Calculated properties

rhombohedral bismuth [R-3m] / r²SCAN (remark: doubtful) / electronic density of states near the Fermi level (within about 0.4 eV): 0.133 states/eV per atom
LuCu$_{4}$Al$_{8}$ [I4/mmm] / RPBE / electronic density of states near the Fermi level (within about 0.4 eV): 0.261 states/eV per atom